* a-ZrO2/a-Al2O3 stack, interstitial H (charge -1; 4.0 Å into the amorphous ZrO2 from the interface; nearest its centre are H at 0.0 Å, Zr at 2.1 Å and Zr at 2.2 Å) in a stack: PBEsol on HSE06 geometries (remark: atoms' shifts narrowly missed their lab check; one small model of the interface; includes a wider rearrangement of the stack) defect-induced initial-state O 1s binding-energy shift for one atom 2.5 Å from the defect center (higher-valued of 2 site types at that distance) -0.07 eV, defect-induced initial-state Zr 3d binding-energy shift averaged over 2 atoms 2.6 Å from the defect center -0.05 eV, defect-induced initial-state O 1s CLS of a single atom at 2.6 Å from the centre of the defect -0.13 eV, defect-induced initial-state O 1s CLS of a single atom at 2.7 Å from the centre of the defect -0.10 eV, defect-induced initial-state O 1s CLS of a single atom at 3.0 Å from the centre of the defect -0.29 eV, defect-induced initial-state O 1s CLS of a single atom at 3.2 Å from the centre of the defect -0.16 eV